Calculated properties

Crystal  Space group  Method  Result
K3F2Cl  Immm  DFT-PBEsol  maximum phonon frequency at Γ (simulation cell) 238.3 cm-1
tetragonal Pb₂SeS  P4mm  rev-vdW-DF2  maximum phonon frequency at Γ (simulation cell) 197.4 cm-1
cubic MgHg₃Te₄  P4̄3m  optB86b-vdW  maximum phonon frequency at Γ (simulation cell) 240.4 cm-1
monoclinic KAuI₂  C2/m  DFT-PBEsol  maximum phonon frequency at Γ (simulation cell) 208.8 cm-1
Mg5S3Se2  Cm  DFT-r2SCAN  maximum phonon frequency at Γ (simulation cell) 366.6 cm-1
monoclinic SrTlGaP₂  C2/m  DFT-r2SCAN  maximum phonon frequency at Γ (simulation cell) 312.2 cm-1; formation energy referenced to the R3̄m phases of SrGa₂P₂ and SrTl₂P₂ -6.055 meV per atom
tetragonal K₂Ba₂AsP  P4̄m2  DFT-PBEsol  maximum phonon frequency at Γ (simulation cell) 189.1 cm-1; formation energy referenced to the F4̄3m phases of KBaP and KBaAs 1.477 meV per atom
LuScSe2O6F2  Pm  DFT-r2SCAN  maximum phonon frequency at Γ (simulation cell) 878.6 cm-1
monoclinic Na₃LaAc₂Te₆  C2/m  r²SCAN+D3(BJ)  maximum phonon frequency at Γ (simulation cell) 151.0 cm-1
matlockite-type BiOBr  -  r²SCAN+D3(BJ)  maximum phonon frequency at Γ (simulation cell) 486.1 cm-1
WAlSeS3  Amm2  DFT-PBEsol  maximum phonon frequency at Γ (simulation cell) 437.3 cm-1
monoclinic Li₂AgAuS₂  C2/m  DFT-r2SCAN  maximum phonon frequency at Γ (simulation cell) 412.0 cm-1; formation energy referenced to the Cmme phases of LiAgS and LiAuS -13.62 meV per atom